First-principles data

Calculations on an O vacancy with added 2 H near the interface of amorphous Al2O3 on SnO(001) (z = 1.1 Å into amorphous Al2O3, with z = 0 at interface 1) with r2SCAN+rVV10 (remark: one site in one model; this method missed its lab check) yield a Al-H bond length (charge state 0) of 1.602 Å, a harmonic Al-H stretch wavenumber (charge state 0) of 1821 cm-1, an anharmonic Al-H stretch wavenumber (charge state 0) of 1762 cm-1, a harmonic Al-D stretch wavenumber (charge state 0) of 1311 cm-1 and an anharmonic Al-D stretch wavenumber (charge state 0) of 1280 cm-1.